Simulation summary

* Cu₂GaAlO₄(100) slab (P2/m, No. 10): DFT (r2SCAN) surface energy 0.96 J/m2